Compound  Symmetry  Functional  Result
Cs3ScPu2Te6  C2/m  r²SCAN+rVV10  largest sphere-integrated spin magnetisation 4.97 Bohr magnetons
Cu(HSeO₃)₂·2H₂O  P2₁/c, monoclinic  r²SCAN+U+rVV10  largest sphere-integrated spin magnetisation 0.73 Bohr magnetons; average spin splitting in the highest 1 eV of occupied states 0.028 eV; average spin splitting in the lowest 1 eV of unoccupied states 0.002 eV; energy change from the most favourable altermagnetic order to the most favourable competing order 0.0 meV per magnetic atom
TlMgRuF6  Cm  r2SCAN  largest sphere-integrated spin magnetisation 0.65 Bohr magnetons; energy change from the most favourable altermagnetic order to the most favourable competing order -20 meV per magnetic atom
Ba8CuIn2  C2/m  r2SCAN  largest sphere-integrated spin magnetisation 0.06 Bohr magnetons